Calculated properties

With PBEsol at r²SCAN's lattice, we obtain for the magnesium-titanium pair (Mg(Si)–Ti(Si)) in 4H-silicon carbide (No. 186) (4H polytype, charge 0, C1 symmetry, local vibrational mode: the highest of 4, mostly of atoms other than the defect's Mg, in a phonon gap) (remark: its lab check passed, but had no case like this; the ground state's spin is unsure) a wave number within the harmonic approximation of 665 cm^-1. With r²SCAN+rVV10//rev-vdW-DF2, we obtain for Co(iPr-dad) adsorbed on Co/Si-terminated CoSi(100) precovered with 15.4 Si per nm² (1.56 nm² cell, iPr-dad: 1,4-diisopropyl-1,4-diazabutadiene) (remark: the same calculation in rev-vdW-DF2 missed its lab check on clean surfaces; the surface itself rearranges; the layer rearranges into a higher form than its reference, and a lower one may exist; the layer is metastable; the slab's lower magnetic state isn't used) an E_form using solid Co and CH4, NH3 and H2 gases as references of 6.28 eV. With RPBE//rev-vdW-DF2, we obtain for the reaction Al(CH3CH(CH2)CH3)2F* → Al(CH3CH(CH2)CH3)F* + CH3CH(CH2)CH3* on Al-terminated D023-ZrAl3(110) an activation barrier relative to the adsorbed reactant of 0.00 eV and a transition-state energy referenced to the vapor-phase reactant of -0.42 eV. With PBEsol, we obtain for the band of the antisymmetric Hf-O stretch of OH bonded to Hf (mixed with the bend of OH bonded to Hf; one mode per cell) at the reacting site before the step O-Hf(C5H5)(OH)2* + H2O → O-Hf(OH)3* + CpH (earlier: HfCp(NMe2)3 binds at O-H and loses NMe2 as HNMe2, then H2O replaces the grafted group's NMe2 with OH, releasing HNMe2 (twice)) on (101) surface of α-cristobalite SiO2 with 4.9 Q³ silanols/nm² (cell covering 1.6 square nanometres) (remark: not checked against measurements; rough, from few k-points) an IR intensity per cell summed over both in-plane directions of 73 km/mol. Calculations on a C atom (in CH3O; bonded to 3 H and O) of reacted MeOH (split into CH3O (on Hf) and H (on O)) on bare amorphous HfO2 (coverage 0.84 per nm²) with PBEsol ΔSCF on r²SCAN+rVV10 geometries (remark: its lab check passed, but had no case like this; one small patch, and a learned potential made the glass; other products may be lower) yield a C 1s binding energy (referenced to the vacuum level of the adsorbate-free surface, calibrated to one measured line) of 291.04 eV. With HSE06-D3(BJ)//r²SCAN+rVV10, we obtain for the etch step (*Ge)SiBr3 + Br(g) → *Ge• + SiBr4(g) (Br• breaking the last Si-Ge back bond, from the Si side) on (111) surface of germanium with one H atop every top-layer Ge atom (simulation cell with a 1.25 nm² cross-section parallel to the surface) (remark: not checked against measurements; its electronic state is in doubt; the gas has taken charge in one state, which semilocal DFT tends to put too low; without the halogen atom's spin-orbit coupling) a ΔE_ads before reaction (negative if bound) of -0.27 eV. With r²SCAN+rVV10, we obtain for the reaction C(CH3)3* → H* + CH2C(CH3)2(g) (β-hydride elimination; the group's β H atom goes to the Ga atom that bore the alkyl) at a threefold atom at the trench's edge and the dimer atom that it bears (Ga-C(CH3)3 and bare As) on β2(2×4) reconstruction of otherwise bare GaAs(001) (cell cross-section 2.55 nm² parallel to the surface) a ΔE_ZPE of activation of -0.21 eV and a zero-point energy correction to the reaction energy to the separated products of -0.17 eV. With r2SCAN, we obtain for grain-boundary Ta in bcc W, S3 (112)[1-10] symmetric tilt boundary (ground-state solute position, one solute per 0.74 nm² of boundary) a nearest W neighbour distance from the Ta solute of 2.77 angstrom, a Bader charge of the tantalum solute of 0.83 e, a Hirshfeld magnetic moment on the Ta solute atom of 0.00 μ_B and a V_Vor(Ta solute) of 16.8 Å3. Calculations on Si3H8* → SiH3SiH2* + SiH3* on Si-terminated NbSi2(10-12) with 3.9 N(CH3)2 nm⁻² preadsorbed (1.53 nm² of surface per periodic cell) with harmonic transition-state theory on RPBE//rev-vdW-DF2 (remark: the surface itself rearranges; the layer rearranges into a higher form than its reference, and a lower one may exist; an adsorbed state may be short-lived; only an estimate, as no saddle converged) yield a log10 kb (s⁻¹ per site, unit coverages) at 300 °C of -1.3. With harmonic transition-state theory on rev-vdW-DF2, we obtain for the surface dissociation step CH3C(C)CH3* + * → CH3C(C)CH2* + H* on Al/Ru-terminated RuAl(110) (remark: this method missed its lab check on barriers) a log10 of the forward rate constant in s⁻¹ at 200 °C of 6.6, a log10 of the forward rate constant in s⁻¹ at 300 °C of 7.6, a log10 of the forward rate constant in s⁻¹ at 400 °C of 8.3 and a log10 kb (s⁻¹ per site, unit coverages) at 300 °C of 4.6. With HISS, we obtain for Ir on Ti's site in rutile TiO2 (P42/mnm) (net spin 3 μB at charge +2 and 2 μB at charge +1) (remark: depends on the cell's size; such values missed their lab check) a full width at half maximum of the emission band at 0 K for electron capture at charge +2 of 0.58 eV. With G0W0@ωB97X-D3(BJ)//ωB97X-D3(BJ), we obtain for gaseous In(NH2)3 (name: triamidoindium) an electron binding energy of occupied level 1, numbered downward from the highest with degenerate levels taken together of 9.1 eV. With HSE06, we obtain for osmium incorporated on the indium sublattice (Os(In)) in bixbyite indium sesquioxide (No. 206) (charge +1, spin 1, on the In site with 6 O at a mean 2.18 Å, about Ci symmetry) a spin population summed over all In atoms of 0.06 electrons, a spin population summed over all O atoms of 0.40 electrons and a spin population summed over all Os atoms of 1.55 electrons. With RPBE on rescaled r²SCAN geometries, we obtain for chlorine hopping between interstitial positions in Ag (elemental silver) (No. 225) (remark: not checked against measurements) a 3D migration energy barrier Em without zero-point correction of 0.19 eV and an energy barrier to diffusion in 3D with zero-point vibrational energy from r2SCAN of 0.18 eV. Calculations on polar orthorhombic ZrO2 (space group 29) with cation-site Ba at 6.25% and compensating O vacancies on 3.12% of the O sublattice ((111) thin film, in-plane biaxial strain +2%, one Zr30Ba2O62 quasirandom supercell, homogeneous ferroelectric switching along the Pbcm path in which O²⁻ penetrates the cation planes) with LDA (remark: the same calculation in r2SCAN+rVV10 missed its lab check; the polar phase is strongly distorted; real films switch at far lower fields) yield a theoretical intrinsic coercivity from the steepest slope of the polarization-reversal path, forward of 15.2 MV/cm and an intrinsic coercive field from the maximum slope of the switching path, backward of 14.4 MV/cm. With HSE06 on r²SCAN geometries, we obtain for an O atom (bonded to 3 Ga; 2.35 Å from the defect) at an O vacancy (charge +2; the missing O was bonded to 2 Ga and 1 Zn; nearest metals Ga at 2.0 Å, Zn at 2.1 Å, Zn at 2.7 Å, Ga at 3.2 Å and Ga at 3.2 Å) in a-In–Ga–Zn–O with cation ratio In:Ga:Zn = 2:3:1 (remark: such values missed their lab check; a learned potential made the glass; includes a lasting rearrangement of the glass) a nuclear quadrupole coupling constant C_Q of ¹⁷O of 6.43 MHz. Calculations on the boron-hydrogen pair (B(Si)–H(i)) in zircon-type hafnium orthosilicate (charge -1, spin 1/2, about C1 symmetry, nucleus: Si with 4 O at 1.65 to 1.69 Å, 2.49 Å from the atom with the most spin) with r²SCAN on HSE06 geometries (remark: this charge is never the stable one; the isotropic part lacks core polarization) yield a ²⁹Si isotropic hyperfine coupling constant of -106 MHz and an A_dip(²⁹Si) (A∥ = A_iso + 2A_dip) of -15.3 MHz. Calculations on a surface Ti atom (bonded to 7 Si, and to N of the adsorbate; 0.2 Å above the adsorbate-free surface's top heavy atom) beside intact adsorbed ZrCp(NMe2)3 on clean C54 TiSi2(001) surface (at a coverage of 0.64/nm²) with PBEsol ΔSCF on r²SCAN+rVV10 geometries (remark: its lab check passed, but had no case like this; the thin slab distorts; the surface is metastable, as it has a lower form; at best metastable, as a reacted form is lower) yield an EB(Ti 2p3/2) − EB(substrate Ti 2p3/2) of 0.72 eV. Calculations on a C atom (bonded to 5 Ti at 2.02 to 2.12 Å and 1 La at 2.60 Å; bonded to the added La; 2.1 Å into the electrode from the electrode's outer plane) at La on Ti's site (0.5 Å outside the electrode's outer plane) in a stack of monoclinic HfO2(001) between Ti3AlC(001) electrodes with PBEsol ΔSCF on r²SCAN geometries (remark: atoms' shifts narrowly missed their lab check; one small model of the interface; atoms move off their sites; the stack's own moments are left out) yield a ΔBE (C 1s, same atom, with defect minus without) of -0.15 eV, a C 1s ΔBE, initial-state part (with defect minus without, same atom) of -0.11 eV and a final-state term of ΔEB(C 1s) relative to the same atom in the defect-free model of -0.04 eV. With r2SCAN, we obtain for an O atom (bonded to 3 Ga; 3.68 Å from the defect) at an O vacancy with one H 3.0 Å away (charge -1; as H on metal; the missing O was bonded to 3 Ga; the metals nearest to the vacant site are Ga at 1.0 Å, Ga at 1.8 Å, Ga at 2.5 Å, Ga at 3.0 Å and Ga at 3.2 Å) in a-Ga2O3 (remark: not checked against measurements; a learned potential made the glass; metals trap two of the electrons; includes a lasting rearrangement of the glass; without the cell's charged background, about 0.2 eV higher per unit of positive charge; with the core hole its sign may differ) an initial-state contribution to the O 1s binding energy shift from the average over O atoms in the defect-free film of -0.47 eV and an initial-state O 1s core-level shift (CLS) from the same atom's binding energy in the pristine structure of -0.20 eV. Calculations on the Ag dopant at a symmetric tilt grain boundary in bcc Mo (Σ17, boundary plane (530), rotation axis [001]) (replacing Mo, 1.15 solute atoms per nm²) with PBEsol + Landauer transport (remark: the same calculation in r2SCAN missed its lab check on pure metals' clean boundaries; may not be converged) yield an excess specific resistance relative to the clean boundary of 0.006 fΩ m², a specific resistance (resistance × area) of 0.817 fΩ m², a R̄ of 50.3 % and a Landauer conductance divided by cross-sectional area of 0.6148 ×10¹⁵ S/m². With HSE06, we obtain for the boron-scandium pair (B(Al)–Sc(Al)) in w-aluminum nitride (charge -1, spin 1/2, about C1 symmetry, nucleus: Sc with 5 N at 2.08 to 2.86 Å, part of the defect and with the most spin) (remark: not checked against measurements) a scandium-45 quadrupole coupling constant (QCC) of -22.6 MHz and an EFG asymmetry (Vxx − Vyy)/Vzz of 0.76. Calculations on an ordered monolayer of the carboxylic acid C19H38O2 (R-COOH → RCOO* + ½ H2, R = octadecyl) on bare Co(0001) (3.81 molecules per nm², 1 per cell) with BEEF-vdW on rev-vdW-DF2 geometries (remark: this kind of calculation missed its lab check; such changes were mostly too negative) yield a ΔΦ of -1.25 eV. With r2SCAN, we obtain for SiGe (space group F-43m) doped with 3.7×10²⁰ cm⁻³ V occupying 1.56% of the Ge sublattice (periodically doped ordered alloy, neutral impurities, r2SCAN cell parameters from before doping, excluding SOC) (remark: not checked against measurements) an ε̄_d(min) − EV of the V d level in the conduction band, minority spin of 1.83 eV, an E_min − E_VBM of the minority-spin V d level in the conduction band of 1.41 eV, an upper band edge of the V d level (minority spin) in the CB above the VB edge of 2.25 eV, a fractional occupation of the conduction-band V d level in the minority spin channel of 0.0 % and a percentage of the minority-spin V d level in the conduction band residing on the V atom of 32 %.